Simulation summary

At the BLYP level, In2PbZrO6 in R3 shows a direction-averaged hole mass mh (harmonic mean) of 2.479 m₀. According to r²SCAN, AlFeO4 in P21/c (remark: not the ground state) has a mean distance d_avg of the 6 nearest atoms from the Fe site of 1.843 angstrom.